We ran one-shot HSE06 on r²SCAN+rVV10 orbitals and geometries on a substrate-free HfO2 film 8 cation layers thick, cut parallel to the (210) plane of the antipolar Pbca crystal (indexed on a 10.0 × 5.2 × 5.0 Å cell, bare) (remark: not checked against measurements; the k-mesh can miss a band edge) and found that its E_vac − E_CBM(bulk) averaged over both faces is 0.97 eV.

We ran DLPNO-CCSD(T)/CBS//B3LYP-D4 plus ωB97M-V/SMD solvation with no outer waters and a literature proton hydration energy on the acid dissociation HS2O3⁻ ⇌ S2O3²⁻ + H⁺ in aqueous solution (ligand, in any protonation state: thiosulfate) (remark: the same calculation in ωB97M-V/SMD missed its lab check; the method's mean absolute error on like measurements is 3.2 log units) and found that its ionisation constant pKa at 25 °C is 9.7.

We ran ωB97M-V//ωB97X-D3(BJ) on gaseous Sn(allyl)Me3 (name: (allyl)trimethyltin) and found that its C 2p character of the orbital vacated on vertical ionization is 84 %, its Sn 5p character of the orbital vacated on vertical ionization is 9 % and its RMS radius of the orbital vacated by vertical ionization is 2.1 Å.

When polar o-HfO2 co-doped on the cation sublattice with Al (12.5%) and Nb (12.5%) (stress-free, one quasi-random Hf24Al4Nb4O64 cell) is calculated with r²SCAN+rVV10 (remark: not checked against measurements; uncertain, as one strain is very soft), the bulk modulus K (VRH) is 141 GPa and the Hill average of the shear modulus, μH is 82 GPa.